DFT (PBEsol) predicts that BaSn$_{2}$PAs [P4mm] (in the BaZn$_{2}$PAs lattice) has a D(E) averaged from about 0.2 eV below to about 0.2 eV above E$_{F}$ of 0.619 states/eV per atom.
DFT (PBEsol) predicts that CrB [Cmcm] (-0.8% biaxial strain in the (001) plane) has a D(E) averaged from about 0.2 eV below to about 0.2 eV above E$_{F}$ of 0.656 states/eV per atom, an avg. Fermi velocity v$_{F}$ of 3.449 10⁵ m/s, an E$_{strained}$ − E$_{unstrained}$ of 2.304 meV per atom and a half-trace of the in-plane stress tensor (compression negative) of -5.636 GPa.
DFT (PBEsol) gives rhodium monogermanide [Pnma] a D(E) averaged from about 0.2 eV below to about 0.2 eV above E$_{F}$ of 0.482 states/eV per atom.
DFT (PBE) gives Au2In [P63/mmc] a D(E) averaged from about 0.2 eV below to about 0.2 eV above E$_{F}$ of 0.281 states/eV per atom.
r2SCAN meta-GGA gives body-centered cubic aluminium a D(E) averaged from about 0.2 eV below to about 0.2 eV above E$_{F}$ of 0.382 states/eV per atom and an E − E(P63/mmc) of 96.11 meV per atom.
DFT-LDA predicts that SrPtZn [Ima2] (+1.6% biaxial strain parallel to (001)) has a D(E) averaged from about 0.2 eV below to about 0.2 eV above E$_{F}$ of 0.411 states/eV per atom.
DFT (PBEsol) predicts that collapsed tetragonal calcium iron arsenide (-0.8% biaxial strain parallel to (110)) has a D(E) averaged from about 0.2 eV below to about 0.2 eV above E$_{F}$ of 0.480 states/eV per atom, an E$_{strained}$ − E$_{unstrained}$ of 1.465 meV per atom and a half-trace of the in-plane stress tensor (compression negative) of -1.778 GPa.
r2SCAN meta-GGA gives ordered Sn$_{0.5}$Ge$_{0.5}$ [P6$_{3}$/mmc] (remark: doubtful) a D(E) averaged from about 0.2 eV below to about 0.2 eV above E$_{F}$ of 0.446 states/eV per atom.